First-principles data

At the LDA level, ordered Zr<sub>0.75</sub>Ti<sub>0.25</sub>Si [Pm, no. 6] shows a formation energy per atom of -1.0 eV/atom.

At the LDA level, Al<sub>2</sub>Cd [Fm-3m, no. 225] shows a formation energy per atom of 0.2 eV/atom.

According to WC, SrYAgSe3 [Cmcm] (remark: doubtful: it includes the strain energy of another functional's geometry) has a formation energy per atom of -1.5 eV/atom.

According to N12, AgBaAsO<sub>4</sub> [Cmcm, no. 63] has a formation energy per atom of -1.6 eV/atom.